Simulation summary

antipolar Pbca Hf0.5Zr0.5O2 (010) slab in vacuum (6 cation layers), indexed on a 10.0 × 5.2 × 5.1 Å cell, Hf and Zr in alternate planes, at +3% biaxial strain, bare by LDA on r²SCAN+rVV10 geometries (remark: not checked against measurements; it may have no barrier to the lower form; only metastable) → size of the vacuum-level shift from one face to the other 0.03 eV
isolated slab with 8 metal-atom layers built from bulk P42/nmc HfO2 in the (112) orientation, indexed on a 3.6 × 3.6 × 5.2 Å cell, with 1 × (O added as a peroxide) on each face per 36 Å² cell by r²SCAN on r²SCAN+rVV10 geometries (remark: not checked against measurements) → size of the vacuum-level shift from one face to the other 0.00 eV
isolated (11-20)-oriented La2O3 film with 8 cation layers, taken from the hexagonal P-3m1 structure, indexed on a 3.9 × 3.9 × 6.1 Å cell, with 2 HF taken up on each face per 41 Å² cell by r²SCAN on r²SCAN+rVV10 geometries (remark: not checked against measurements; sensitive to the arrangement of H) → size of the vacuum-level shift from one face to the other 0.01 eV
vacuum-separated ZrO2 (111) slab containing 5 cation planes and constructed from the cubic structure (space group Fm-3m), with 2 H2O taken up on each face per 45 Å² cell by PBEsol on r²SCAN+rVV10 geometries (remark: not checked against measurements; the film left that phase as it relaxed, and what it became depends on the search; sensitive to the arrangement of H) → size of the vacuum-level shift from one face to the other 0.00 eV
Pbcn GeO2 (100) slab model (α-PbO2 prototype, 6 cation layers, no substrate), indexed on a 4.3 × 5.3 × 4.8 Å cell, with 1 HF taken up on each face per 25 Å² cell by LDA on r²SCAN+rVV10 geometries (remark: not checked against measurements; sensitive to the arrangement of H) → size of the vacuum-level shift from one face to the other 0.00 eV
freestanding (100) film of cubic-phase CeO2 (fluorite, space group Fm-3m) with a thickness of 6 cation layers, with 1 HF taken up on each face per 29 Å² cell by r²SCAN+rVV10 (remark: not checked against measurements; sensitive to the arrangement of H) → size of the vacuum-level shift from one face to the other 0.00 eV, ΔIP vs. bare film (bulk VBM reference, mean of both surfaces) 0.06 eV
substrate-free film of 8 cation planes cut parallel to (100) from a halite-type ZnO crystal (Fm-3m), 2×2 cell, with 4 H2O taken up on each face per 36 Å² cell by LDA on r²SCAN+rVV10 geometries (remark: not checked against measurements; sensitive to the arrangement of H) → size of the vacuum-level shift from one face to the other 0.01 eV
free-standing (010) nanosheet of β-Ga2O3 (C2/m) containing 7 layers of cations, indexed on a 12.2 × 3.0 × 5.8 Å cell, bare by r²SCAN+rVV10 (remark: not checked against measurements) → size of the vacuum-level shift from one face to the other 0.00 eV